1. monoclinic HfO2 [P2_1/c, no. 14], indium-lanthanum pair (In(Hf)–La(Hf)), q = -1, S = 1/2, approximately C1 symmetry: PBEsol on HSE06 geometries (remark: this charge is never the stable one) total spin-up minus spin-down population of the Hf atoms -0.01 electrons, total spin-up minus spin-down population of the In atoms 0.00 electrons, total spin-up minus spin-down population of the La atoms 0.03 electrons, total spin-up minus spin-down population of the O atoms 0.99 electrons